At the r²SCAN level, LuWN3 [P21/m] shows a mean atomic volume of 14.7 Å3/atom. At the GGA-PBEsol level, NiZnAl intermetallic [Imma] shows a min. optical phonon freq. at Γ (imag. as negative) of 21.62 cm^-1.